{"compound": "HfZr₃S₈", "space_group": "P-4m2, tetragonal", "method": "DFT (r2SCAN)", "enthalpy of formation [eV per atom]": -1.57}
{"compound": "Ni₂InSb", "space_group": "P2₁, monoclinic", "method": "DFT (PBE)", "enthalpy of formation [eV per atom]": -0.02}